[r²SCAN] MgPtIn (space group P-62m, hexagonal): plasma frequency = 5.29 eV, rms Fermi velocity = 7.86 ×10⁵ m/s, resistivity times mean free path = 14.6 ×10⁻¹⁶ Ω m², lowest plasma frequency = 5.14 eV, highest plasma frequency = 5.36 eV, resistivity times mean free path along best axis = 14.5 ×10⁻¹⁶ Ω m²
[r²SCAN] Zr4FePt (space group I422, tetragonal): plasma frequency = 2.33 eV, rms Fermi velocity = 2.06 ×10⁵ m/s, resistivity times mean free path = 20.8 ×10⁻¹⁶ Ω m², lowest plasma frequency = 2.11 eV, highest plasma frequency = 2.71 eV, resistivity times mean free path along best axis = 15.7 ×10⁻¹⁶ Ω m²
[r²SCAN] Ca5Cu2Ag (space group I4/mcm, tetragonal): plasma frequency = 3.17 eV, rms Fermi velocity = 4.36 ×10⁵ m/s, resistivity times mean free path = 22.7 ×10⁻¹⁶ Ω m², lowest plasma frequency = 2.99 eV, highest plasma frequency = 3.26 eV, resistivity times mean free path along best axis = 21.4 ×10⁻¹⁶ Ω m²
[r²SCAN] Cu3NbO4 (space group I-42m): plasma frequency = 0.36 eV, rms Fermi velocity = 1.48 ×10⁵ m/s, resistivity times mean free path = 726 ×10⁻¹⁶ Ω m², lowest plasma frequency = 0.34 eV, highest plasma frequency = 0.40 eV, resistivity times mean free path along best axis = 537 ×10⁻¹⁶ Ω m²
[r²SCAN] UAs2 (space group Pnma, orthorhombic): plasma frequency = 1.27 eV, rms Fermi velocity = 2.08 ×10⁵ m/s, resistivity times mean free path = 71.9 ×10⁻¹⁶ Ω m², lowest plasma frequency = 1.08 eV, highest plasma frequency = 1.47 eV, resistivity times mean free path along best axis = 59.4 ×10⁻¹⁶ Ω m²
[r²SCAN] Mg3Ga3Sn (space group Cmmm): plasma frequency = 5.15 eV, rms Fermi velocity = 8.17 ×10⁵ m/s, resistivity times mean free path = 16.7 ×10⁻¹⁶ Ω m², lowest plasma frequency = 4.53 eV, highest plasma frequency = 5.74 eV, resistivity times mean free path along best axis = 14.4 ×10⁻¹⁶ Ω m²
[r²SCAN] Ti3Ni2Si3 (space group Cmcm): plasma frequency = 2.86 eV, rms Fermi velocity = 2.83 ×10⁵ m/s, resistivity times mean free path = 17.9 ×10⁻¹⁶ Ω m², lowest plasma frequency = 2.46 eV, highest plasma frequency = 3.21 eV, resistivity times mean free path along best axis = 14.4 ×10⁻¹⁶ Ω m²
[r²SCAN] Nd2PdGa12 (space group P4/nbm, tetragonal): plasma frequency = 3.67 eV, rms Fermi velocity = 6.61 ×10⁵ m/s, resistivity times mean free path = 28.0 ×10⁻¹⁶ Ω m², lowest plasma frequency = 2.47 eV, highest plasma frequency = 4.14 eV, resistivity times mean free path along best axis = 23.0 ×10⁻¹⁶ Ω m²
[r²SCAN+U] YNi7O12 (space group Im-3, cubic): plasma frequency = 2.61 eV, rms Fermi velocity = 3.93 ×10⁵ m/s, resistivity times mean free path = 31.2 ×10⁻¹⁶ Ω m², spin polarisation of current = 100 %
[r²SCAN+rVV10] Ce4GePo3 (space group I4/mmm, tetragonal): plasma frequency = 2.88 eV, rms Fermi velocity = 3.98 ×10⁵ m/s, resistivity times mean free path = 25.4 ×10⁻¹⁶ Ω m², lowest plasma frequency = 2.59 eV, highest plasma frequency = 3.01 eV, resistivity times mean free path along best axis = 23.0 ×10⁻¹⁶ Ω m²
[r²SCAN] YMg2Au (space group Cmcm, orthorhombic): plasma frequency = 4.05 eV, rms Fermi velocity = 4.90 ×10⁵ m/s, resistivity times mean free path = 16.3 ×10⁻¹⁶ Ω m², lowest plasma frequency = 3.56 eV, highest plasma frequency = 4.85 eV, resistivity times mean free path along best axis = 11.9 ×10⁻¹⁶ Ω m²
[r²SCAN] Y5HfAs6 (space group C2/m, monoclinic): plasma frequency = 3.27 eV, rms Fermi velocity = 7.52 ×10⁵ m/s, resistivity times mean free path = 35.2 ×10⁻¹⁶ Ω m², lowest plasma frequency = 3.18 eV, highest plasma frequency = 3.42 eV, resistivity times mean free path along best axis = 31.8 ×10⁻¹⁶ Ω m²